{"compound": "Y2ZnSnO6", "space_group": "#12", "system": "P = 5 GPa", "method": "DFT (r2SCAN)", "calculated direct band gap [eV]": 3.495}
{"compound": "Ta3SiC", "space_group": "#63", "method": "vdW-DF", "N(E) within ~0.2 eV of E_F [states/eV per atom]": 0.434}